{"formula": "orthorhombic TiSi4C5", "sg": "Imm2", "xc": "DFT (PBEsol)", "Debye temperature from elastic wave velocities [K]": 886.7}
{"formula": "monoclinic BaGeS2", "sg": "Pm", "xc": "DFT (PBEsol)", "Debye temperature from elastic wave velocities [K]": 262.4, "harmonic average of the effective mass of holes over crystal directions [m_e]": 1.112}